First-principles data

- gas-phase dissociative electron attachment e⁻ + Sb(vinyl)2 → Sb(vinyl)⁻ + C2H3: PBE0-D3(BJ)//ωB97X-D3(BJ) (remark: not checked against measurements) thermochemical threshold E$_{th}$(0 K) 1.53 eV